[DFT-HSE06] Y6Au5Sn [Cmmm], (010) surface, 7.6 Å film (remark: doubtful: it includes the strain energy of another functional's geometry): surface energy σ = 1.1 J/m^2